Computed values

Formula; System; Functional; Remark; Result
non-crystalline Al₂O₃ with 7.2 surface OH groups per square nanometer; inhibitor layer of trichloro(propyl)silane (bound by Si(nPr)Cl3 + H* → SiC3H7Cl2* + HCl), slab cell with a surface area of 1.11 nm²; r²SCAN+rVV10; "this method missed its lab check on layers' densities and losses; one patch of a glass that a learned potential made; the slab has a lower form"; saturation packing density, limited by available sites or by a loss of over 0.8 eV in energy gain relative to the first molecule 2.7 molecules per nm²
non-crystalline SiO₂ with 4.1 surface OH groups per square nanometer; inhibitor layer of HCOOH (bound by HCOOH + OH* → CHO2* + H2O), slab cell with a surface area of 1.45 nm²; r²SCAN+rVV10; "this method missed its lab check on layers' densities and losses; one patch of a glass that a learned potential made; the full layer is unfavourable at 200 °C and 100 Pa; the slab has a lower form"; saturation packing density, limited by available sites or by a loss of over 0.6 eV in energy gain relative to the first molecule 4.1 molecules per nm²
W (110), bare; inhibitor layer of aniline (bound by aniline → C6H6N* + ½ H2), slab cell with a surface area of 1.48 nm²; optB88-vdW//r²SCAN+rVV10; "r2SCAN+rVV10 missed its lab check on layers' densities and losses; the full layer's count is a toss-up"; saturation packing density, limited by available sites or by a loss of over 2.0 eV in energy gain relative to the first molecule 2.7 molecules per nm²
non-crystalline HfO₂ with 6.7 surface OH groups per square nanometer; inhibitor layer of benzaldehyde (bound by benzaldehyde → benzaldehyde*), slab cell with a surface area of 1.19 nm²; HSE06-D3(BJ)//r²SCAN+rVV10; "r2SCAN+rVV10 missed its lab check on layers' densities and losses; one more molecule would fit; one patch of a glass that a learned potential made; this layer may not form"; saturation packing density, limited by available sites or by a loss of over 0.5 eV in energy gain relative to the first molecule 0.8 molecules per nm²
bare Cu(111); inhibitor layer of hexamethyldisilazane (bound by SiMe3(NHSiMe3) → Si2C6H18N* + ½ H2), 1.48 nm² cell; RPBE//r²SCAN+rVV10; "r2SCAN+rVV10 missed its lab check on layers' densities and losses; the full layer is unfavourable at 200 °C and 100 Pa; this layer may not form"; saturation packing density, limited by available sites or by a loss of over 0.5 eV in energy gain relative to the first molecule 2.7 molecules per nm²
Ru (0001), bare; inhibitor layer of methanesulfonic acid (bound by MeSO3H → CH3SO3* + ½ H2), slab cell with a surface area of 1.57 nm²; optB88-vdW//r²SCAN+rVV10; r2SCAN+rVV10 missed its lab check on layers' densities and losses; saturation packing density, limited by available sites or by a loss of over 1.4 eV in energy gain relative to the first molecule 5.7 molecules per nm²
Mo (110), bare; inhibitor layer of ethanol (bound by EtOH → C2H5O* + ½ H2), slab cell with a surface area of 1.54 nm²; optB88-vdW//r²SCAN+rVV10; r2SCAN+rVV10 missed its lab check on layers' densities and losses; saturation packing density, limited by available sites or by a loss of over 1.3 eV in energy gain relative to the first molecule 5.9 molecules per nm²
clean TiN (100) facet; inhibitor layer of hexanethiol (bound by HexSH → C6H13S* + ½ H2), slab cell with a surface area of 1.78 nm²; RPBE//r²SCAN+rVV10; r2SCAN+rVV10 missed its lab check on layers' densities and losses; saturation packing density, limited by available sites or by a loss of over 0.9 eV in energy gain relative to the first molecule 5.0 molecules per nm²